Computed values

Crystal	Case	Theory	Remark	Core-level Cu 2p3/2 binding energy (from the Fermi level, calibrated to one measured line) [eV]	Core-level Cu 2p3/2 binding-energy shift (relative to the substrate's own line) [eV]
bare Cu(111)	surface Cu atom (bonded to 9 Cu, and to In of the adsorbate; level with the adsorbate-free surface's top heavy atom; one of 3 alike) beside reacted (3-dimethylaminopropyl)dimethylindium (split into C6H15InN (on Cu) and CH3 (on Cu)), coverage 1.14 per nm²	RPBE ΔSCF on r2SCAN+rVV10 geometries	its lab check passed, but had no case like this; other products may be lower	932.74	-0.07